According to DFT (LDA), tetragonal Ga7PBi6 (I-4m2) has a DOS within ~0.4 eV of EF of 0.141 states/eV per atom.
According to DFT (r2SCAN), monoclinic Pd5Hf (P2/m) has a DOS within ~0.4 eV of EF of 0.472 states/eV per atom and a maximum phonon frequency at Γ (simulation cell) of 212.7 cm^-1.